Calculated properties

Mo3CrN4 [No. 12]
functional: AM05
net magnetization: 0.00 Bohr magnetons per atom

VPtSe4 [P2/m], on the lattice of VPtS4
functional: PBE+D3(BJ)
net magnetization: 0.21 Bohr magnetons per atom

MnFeNi2 [No. 47]
functional: GGA-PBEsol
net magnetization: 0.00 Bohr magnetons per atom

FeCo2Ni [No. 123], +2% uniaxial strain along [100], other dimensions held
functional: RPBE
net magnetization: 1.60 Bohr magnetons per atom

Ba2H6CoO6 [No. 14]
functional: HSE
net magnetization: 0.20 Bohr magnetons per atom

Pt2Co2SiPd3 [No. 6]
functional: r2SCAN+rVV10
net magnetization: 0.59 Bohr magnetons per atom

MgCuO2 [No. 166]
functional: r²SCAN
net magnetization: 0.25 Bohr magnetons per atom

Li2NdIn [No. 225]
functional: SCAN
remark: not the ground state
net magnetization: 0.79 Bohr magnetons per atom

Lu2CrGa8 [P4/mmm]
functional: GGA-PBE
net magnetization: 0.00 Bohr magnetons per atom

WVS3Se [No. 156], +1.6% biaxial strain in the (0001) plane, other dimensions held
functional: PBE+D3(BJ)
net magnetization: 0.14 Bohr magnetons per atom

MnFe4Pt2Ni3 [P4mm]
functional: GGA-PBEsol
net magnetization: 1.72 Bohr magnetons per atom

Sr11Eu3Sn3P12 [R3]
functional: PBE+U
net magnetization: 0.72 Bohr magnetons per atom

FeB2N3 [No. 155], spins ferromagnetic
functional: r²SCAN
net magnetization: 0.17 Bohr magnetons per atom

half-Heusler DyPtBi, +1% biaxial strain in the (001) plane
functional: GGA-PBE
remark: doubtful: the cells may be in different spin or electronic states, so their differences needn't come from the stated change
net magnetization: 1.60 Bohr magnetons per atom

Ti2MnFe [No. 123]
functional: PBE+D2
net magnetization: 0.14 Bohr magnetons per atom

CoPdCu [No. 164], -1.5% biaxial strain in the (0001) plane
functional: LAK
net magnetization: 0.71 Bohr magnetons per atom

Co2PtCu4 [No. 160]
functional: GGA-PBEsol
net magnetization: 0.50 Bohr magnetons per atom

NiIrCl6 [No. 5]
functional: r²SCAN
net magnetization: 0.12 Bohr magnetons per atom

MoFeCo2P2 [No. 189]
functional: LDA
net magnetization: 0.40 Bohr magnetons per atom

CrMoNi6 [P-6m2], at 2.5 GPa
functional: GGA-PBEsol
net magnetization: 0.27 Bohr magnetons per atom

MnNiAl [P63/mmc], +2% uniaxial strain along [1-100]
functional: WC
net magnetization: 1.06 Bohr magnetons per atom

CoNiBr4, sheet
functional: WC
net magnetization: 0.82 Bohr magnetons per atom

Eu3SrTa4O14 [No. 71]
functional: PBE+U
net magnetization: 0.95 Bohr magnetons per atom

Cs4K2Co2O5 [No. 12]
functional: r²SCAN
net magnetization: 0.00 Bohr magnetons per atom

Zr2Mo5CrN8 [No. 10], +3.6% biaxial strain in the (001) plane
functional: GGA-PBEsol
remark: doubtful
net magnetization: 0.07 Bohr magnetons per atom

Pd2Co3 [No. 166], +1.6% biaxial strain in the (001) plane
functional: GGA-PBEsol
net magnetization: 1.19 Bohr magnetons per atom

calcite-type iron borate
functional: PBE+U
net magnetization: 0.00 Bohr magnetons per atom

CsCeO2 [P4/mmm], +1% uniaxial strain along [001]
functional: r²SCAN
remark: doubtful: the run may have ended in a false, metastable or unconverged electronic or spin state
net magnetization: 0.07 Bohr magnetons per atom

Fe5CdO8 [No. 216], at 6 GPa
functional: LAK
net magnetization: 1.00 Bohr magnetons per atom

L10 MnGa [P4/mmm]
functional: LDA
net magnetization: 1.23 Bohr magnetons per atom

Fe4Co3Ni [No. 123], +3.38% shear strain between [100] and [001]
functional: GGA-PBE
net magnetization: 2.10 Bohr magnetons per atom

FeNiV2O8 [C2/m]
functional: r²SCAN
net magnetization: 0.50 Bohr magnetons per atom